* La2Ag2Al3 in C2/m, Pb substituting for Al (5-fold site), 1 in 12: TM (remark: doubtful: it includes the strain energy of another functional's geometry) energy of substitution 0.2 eV
* KAsF₆(001) surface in C2/m, d_slab = 12.6 Å: DFT (r2SCAN) ionization energy 10.1 eV
* Ga₆AlAs₄Sb₃ in P1, neutral arsenic on the antimony site (site 3 of 3), 28 atoms per supercell, pure elements as reference: DFT (PBEsol) formation energy -0.4 eV
* LaPd2Ga in R-3m, (11-20) surface, 4.4 Å film: DFT (r2SCAN) mean nearest-neighbour distance 2.626 angstrom, slab thickness d between the centres of the outermost atoms 2.130 angstrom, shortest interatomic distance 2.530 angstrom